DFT results

Crystal	Symmetry	Method	Remark	Result
CsMgAgTe2	Cmme, orthorhombic	SevenNet-0 (machine-learned potential)	-	bulk modulus 11 GPa
K2CdF6	Fm-3m, cubic	HSE06	doubtful: a missing or small moment may come from starting with too little spin, or none	density of states within about 0.2 eV of the Fermi level 0.813 states/eV per atom
Cr7Ir	I4/mmm	r²SCAN	doubtful	volume 13.3 Å³/atom
Cs4SiGeS6	Cm, monoclinic	r²SCAN	-	mean distance from Si to its 4 nearest neighbours 2.147 Å; mean distance from Ge to its 4 nearest neighbours 2.231 Å